DFT results

indium phosphide, Sn-for-In substitution neighboring a missing P atom (SnIn–VP), defect charge of 0; r²SCAN (remark: the vacancy's electrons may be shared out unevenly); q_Bader(In) averaged over 2 atoms 2.8 Å from the defect center 0.59 e; Bader charge on a single P atom at 3.2 Å from the defect centre -0.84 e; q_Bader(P) averaged over 2 atoms 3.3 Å from the defect center -0.84 e; Bader charge on a single In atom at 3.3 Å from the defect centre 0.75 e; q_Bader(P) averaged over 2 atoms 4.0 Å from the defect center -0.81 e; q_Bader(P) averaged over 4 atoms 4.3 Å from the defect center -0.81 e
the reaction SiCl2* → SiCl* + Cl* on Co/Si-terminated CoSi(100) precovered with 10.2 O per nm², 1.17 nm² cell; r²SCAN+rVV10//rev-vdW-DF2 (remark: the same calculation in rev-vdW-DF2 missed its lab check on clean surfaces' barriers; the surface itself rearranges; the energy of spin polarization is rev-vdW-DF2's; the layer rearranges into a lower form than its reference; an adsorbed state may be short-lived; the saddle has no imaginary mode on a rigid slab; counts from the reactant's rearranged layer; may include a further rebuilding of the surface; the slab's lower magnetic state isn't used); E_TS − E(separately adsorbed products) 0.09 eV
gallium arsenide in F-43m, #216, ordered alloy formed by replacing 1 out of every 8 As atoms with Te, Ga8As7Te (F-43m), uncharged cell, stretched in the [111] direction with all other strains free to relax; PBEsol (remark: not checked against measurements; earlier instabilities weren't tested); theoretical tensile strength, taken at the first true-stress peak 10.3 GPa; engineering strain at the peak of the tensile stress–strain curve 16 %; Δσ_ideal/σ_ideal(pure host) -19.7 %
α-cristobalite SiO2(101) with 4.9 single silanols per nm², band of the Si-O stretch of OH bonded to Hf and Si (one mode per cell) at the reacting site after the step O-HfBr3* + H2O → O-HfBr2(OH)* + HBr (earlier: HfBr4 binds at O-H and loses Br as HBr), 1.6 nm² cell; rev-vdW-DF2 (remark: the product may have lower forms); mean length of the bonds involved in the stretch 1.665 Å
amorphous indium zinc oxide with an atomic In:Zn ratio of 5:1, O atom (bonded to 2 In and 2 Zn; 2.67 Å from the defect) at an O vacancy (charge 0; the missing O was bonded to 3 In and 1 Zn; nearest metals In at 2.1 Å, Zn at 2.1 Å, In at 2.1 Å, In at 2.4 Å and In at 3.8 Å); HSE06 on r²SCAN geometries (remark: such values missed their lab check; a learned potential made the glass; it may ionize in a larger cell); nuclear quadrupole coupling constant C_Q of ¹⁷O -2.71 MHz
InF3 (01-12), reaction In* + 3 F* + 2 Hdmae(g) → In vacancy + InF(dmae)2(g) + 2 HF(g) (dmae = 2-dimethylaminoethoxide) at a top In atom (originally bonded to 6 F), A = 1.17 nm² per surface cell; HSE06-D3(BJ)//r²SCAN+rVV10 (remark: r2SCAN+rVV10 missed its lab check on which materials etch); energy of the overall reaction per atom removed 3.61 eV
RhCl3 + CH3C(O)OH → Rh(CH3C(O)O)Cl2 + HCl (protonolysis, gas phase); ωB97X-D3(BJ) (remark: a ground state's spin is unsure); activation entropy at 298 K and 1 bar relative to the separated reactants on the singlet surface -180.8 J/(mol K); ZPE contribution to ΔH‡ relative to the separated reactants on the singlet surface -9.2 kJ mol⁻¹
bare monoclinic ZrO2(-111), C atom (bonded to 2 H, C and Ga; C-C 1.53 Å, C-Ga 1.99 Å) of intact adsorbed GaEt3, coverage 0.75 per nm²; PBEsol ΔSCF on r²SCAN+rVV10 geometries (remark: not checked against measurements); C 1s BE shift from C bonded to 2 H, C and Ga in gaseous GaEt3 -1.27 eV
wurtzite beryllium oxide, Ba-for-Be substitution (BaBe); r²SCAN (remark: this charge state isn't settled); nearest-neighbour distance d_NN of Ba (neighbour: O), charge +1 2.16 Å; displacement of Ba from the lattice site in charge state +1 0.14 Å; nearest-neighbour distance d_NN of Ba (neighbour: O), charge 0 2.24 Å; displacement of Ba from the lattice site in charge state 0 0.12 Å; nearest-neighbour distance d_NN of Ba (neighbour: O), charge -2 2.25 Å; displacement of Ba from the lattice site in charge state -2 0.02 Å
a-InGaZnO4 (low density, 5.53 g/cc), In atom (neighbours O at 2.09, 2.13, 2.16, 2.23, 2.26 and 2.51 Å; nearest metal Ga at 3.12 Å; 3.73 Å from the defect) at an O vacancy holding one H (charge 0; as H on metal; the missing O was bonded to 1 In, 1 Ga and 1 Zn; nearest metals Ga at 1.7 Å, Zn at 2.2 Å, In at 2.6 Å, Zn at 3.1 Å and Zn at 3.5 Å); LAK on r²SCAN geometries (remark: a learned potential made the glass; this form is never the stable one in HSE06); s-projected atomic spin population (PAW sphere) 0.001 electrons; spin-up minus spin-down p occupancy of the atom's PAW sphere 0.000 electrons; d-projected spin population within the atomic PAW sphere 0.000 electrons
wurtzite GaN in P63mc, Ca on Ga's site next to Fe on Ga's site, charge -1, spin 5/2, about Cs symmetry, nucleus: Ca with 4 N at 2.22 to 2.24 Å, part of the defect, 3.17 Å from the atom with the most spin; HSE06; ⁴³Ca quadrupolar coupling constant C_Q -0.51 MHz; quadrupole asymmetry parameter 0.61; ∫(ρ↑ − ρ↓) dV over the atom's Voronoi cell 0.011 electrons; s-projected spin magnetization within the atom's PAW sphere 0.001 electrons; site-projected net spin of p character (PAW sphere) 0.001 electrons; d-orbital spin population in the atom's PAW sphere 0.008 electrons
bare Ta(110), Cl atom (bonded to 3 Ta of the surface; one of 2 alike) of reacted SiHCl3 (split into ClSi (on Ta), H (on Ta) and 2 × Cl (on Ta)), coverage 0.81 per nm²; r²SCAN on r²SCAN+rVV10 geometries (remark: other products may be lower); atoms-in-molecules (AIM) charge on Cl in the ground state -0.70 e; net Bader charge of the core-ionized chlorine atom, core-hole charge included -0.15 e; change in adsorbate Bader electron population from the ground state to the core-hole state (overestimates electron transfer) 0.52; spread of the Cl 2p3/2 initial-state shifts across like atoms (highest minus lowest) 0.09 eV
amorphous indium zinc oxide with an atomic In:Zn ratio of 1:1, Zn atom (bonded to 4 O; 2.70 Å from the defect) at an O vacancy with one H 2.2 Å away (charge -1; as H on metal; the missing O was bonded to 2 In and 1 Zn; the metals nearest to the vacant site are Zn at 1.7 Å, In at 1.7 Å, In at 1.9 Å, Zn at 3.1 Å and Zn at 3.5 Å); HSE06 on r²SCAN geometries (remark: such values missed their lab check; a learned potential made the glass; it may ionize in a larger cell; metals trap two of the electrons, and in HSE06 such forms are almost never as stable as charge +1); ⁶⁷Zn C_Q -17.5 MHz
interstitial H in amorphous In-W-O with an In/W atomic ratio of 14/1, model 6 (156 atoms/cell); HSE06 (relaxed in HSE06) + transition-state theory with r²SCAN prefactors (remark: a learned potential made the glass; the activation energy is too high, to judge by measurements on In-Ga-Zn oxides; the highest saddle's energy is only estimated); activation energy of the defect's diffusivity at charge +1, 100 to 400 °C 1.43 eV; log10 of the Arrhenius prefactor of the diffusivity in cm²/s for charge +1 between 100 and 400 °C -1.6
monoclinic gallium oxide, N-for-O substitution neighboring the H interstitial (N_O–H_i), 3-fold Ga-coordinated O site, mean distance 1.87 Å, total magnetic moment 0 μB for q = +2 and 1 μB for q = +1, metastable configuration for q = +1; DD-r²SCAN (remark: a lower electronic state was found; one charge is never the lowest (negative U); the pair isn't bound at some charges; the host also self-traps holes; such barriers missed their lab check, and real ones can be far lower); classical h⁺ capture barrier (CCD curve crossing, q_initial = +1) 0.14 eV
TiN(111) with a complete NH monolayer at the would-be N positions, C atom (in C4H10AlO; bonded to H, O and 2 C) of the adsorbed product of the step N-H* + AlMe2(OiPr) → N-AlMe(OiPr)* + CH4, adsorption density 1.08 nm⁻²; r²SCAN ΔSCF on r²SCAN+rVV10 geometries (remark: not checked against measurements; an idealized termination; the product may have lower forms; the hole is probably overscreened in this small cell); core-level C 1s binding-energy shift (relative to C bonded to H, O and 2 C in gaseous AlMe2(OiPr), after adding the adsorbate-free surface's work function) -1.98 eV; final-state (screening) part of the C 1s shift (relative to C bonded to H, O and 2 C in gaseous AlMe2(OiPr), after adding the adsorbate-free surface's work function) -1.04 eV